Computed values

We ran r2SCAN+rVV10 on the etch step (*N)2Si(OH)2 + H2O(g) → (*N)Si(OH)3 + *NH (H2O breaking the Si-N back bond; once the site has reacted with 1 H2O; the site also has a dative bond to *NH2) on OH/NH-terminated β-Si₃N₄(0001) (6.0 OH/nm², 6.0 NH/nm²) (1.50 nm² surface cell) (remark: includes the relief of any strain from the step before; other bonds change too; the surface is metastable, as it has a lower form; charges from the smooth valence density) and found that its Bader charge summed over all atoms from the incoming gas in the adsorbed-product configuration is -0.35 e.